Within transition-state theory on r2SCAN+rVV10, the reaction O-H* + SiMe2(C2H4CF3)(NMe2) → O-SiMe2(C2H4CF3)* + HNMe2 (SiMe2(C2H4CF3)(NMe2) = (dimethylamino)dimethyl(3,3,3-trifluoropropyl)silane) on methylated a-SiO<sub>2</sub> (SiOCH model) with 2.8 Si-CH<sub>3</sub> and 1.4 OH per nm² (1.45 nm² supercell, gas pressure 10 Pa) (remark: this method missed its lab check on sticking probabilities; one patch of a glass that a learned potential made; the slab may have a lower form) is found to have a log10 of the net rate per site in s⁻¹ at 150 °C, for this reaction in the absence of competing ones of 0.1, a log10 of the net rate per site in s⁻¹ at 250 °C, for this reaction in the absence of competing ones of -0.6, a log10 of the net rate per site in s⁻¹ at 350 °C, for this reaction in the absence of competing ones of -1.1 and a log10 of the net rate per site in s⁻¹ at 450 °C, for this reaction in the absence of competing ones of -1.4. the gas-phase reaction InH2F → InHF + H was studied in PBE0-D3(BJ), where its In-L bond length in the reactant (L = leaving ligand, bound through H) equals 1.704 Å, its total Mayer-Wiberg bond order to the leaving ligand equals 0.92, its relaxed force constant (1/compliance constant) of the scissile bond equals 204 N/m, its net Bader charge on the leaving group in the reactant equals -0.31 e and its electronic dissociation energy with fragments kept at their geometries in the reactant equals 294 kJ/mol. Within r2SCAN+rVV10, a top Al atom (originally bonded to 3 F and 3 O) carrying 3 Cl (the surface has 3 F fewer) on fluorinated (0001)-oriented alpha-phase Al<sub>2</sub>O<sub>3</sub>, fluorine areal density 10.2×10¹⁴ cm⁻² (reconstructed surface, 1.37 nm² cell) (remark: a state may be metastable; the starting site has a lower form; the surface has many rebuilt forms, and lower ones may exist) is found to have a net Bader charge on the Al atom of 2.54 e, a net Bader charge of all ligands of -2.44 e, an outward relaxation of the Al atom of -0.03 Å, a shortest bond distance from the Al atom to the surface of 1.83 Å and a number of remaining Al–surface bonds of 3. Within r2SCAN+rVV10, SOCl<sub>2</sub> precursor or reactant on a fluorinated monoclinic HfO<sub>2</sub>(-111) surface with 18.3 fluorine atoms per nm² (coverage 0.76 × 10¹⁴ cm⁻², molecular state) (remark: not checked against measurements; the surface is metastable, as it has a lower form; a bond of the surface opens) is found to have an E<sub>slab</sub>+ads − E<sub>slab</sub> − E<sub>ads</sub>,free of -0.78 eV.